First-principles data

We ran BEEF-vdW on trigonal MoSnS₂Te₂ (No. 164) (remark: without LO-TO splitting) and found that its highest optical phonon frequency at Γ is 382 cm^-1.

We ran PET-OMAD-S (machine-learned potential) on orthorhombic CdZn₃S₃Se (No. 25) (remark: without LO-TO splitting) and found that its highest optical phonon frequency at Γ is 313 cm^-1.

We ran MEAM (force field) on rhombohedral Mn₅CoNi (No. 160) (remark: without LO-TO splitting) and found that its highest optical phonon frequency at Γ is 267 cm^-1.

We ran PET-OMAD-S (machine-learned potential) on NbV5 (Cmmm) (remark: without LO-TO splitting) and found that its highest optical phonon frequency at Γ is 271 cm^-1.

We ran MACE-MPA-0 (machine-learned potential) on orthorhombic Cs₂PtTe₂ (No. 71) (remark: without LO-TO splitting) and found that its highest optical phonon frequency at Γ is 172 cm^-1.

We ran DFT (r2SCAN) on monoclinic Lu₂ScAlO₆ (No. 12) (uniaxially strained by -1.5% along [010]) (remark: without LO-TO splitting) and found that its highest optical phonon frequency at Γ is 753 cm^-1.

When Sr2NdRuO6 (Fm-3m) is calculated with SevenNet-l3i5 (machine-learned potential) (remark: without LO-TO splitting), the highest optical phonon frequency at Γ is 775 cm^-1.

We ran MACE-MPA-0 (machine-learned potential) on rhombohedral BaPdC₂O₆ (No. 166) (remark: without LO-TO splitting) and found that its highest optical phonon frequency at Γ is 1297 cm^-1.